Calculated properties

Calculations on the gas-phase dissociative ionization e⁻ + Mo(O)Et → MoEt + O⁺ + 2 e⁻ with B2GP-PLYP-D3(BJ)//ωB97X-D3(BJ) (remark: not checked against measurements) yield a thermochemical threshold energy at 0 K of 19.92 eV.